Calculated properties

formula; symmetry; method; mean distance from the C site to its 4 nearest neighbours [Å]
CSi3; P2/m; r2SCAN; 1.835
C2Si3; Cm; r2SCAN; 1.753